Within DFT (PBEsol), a (100)-oriented surface of TaNbP2 (Imm2, #44) (slab thickness = 10.0 Å) is found to have a work function Φ of 4.69 eV.

Within DFT (r2SCAN), Ti3Mo3Al11Ga (Cm) (far pair) is found to have a shortest Ga–Ga distance of 4.765 Å.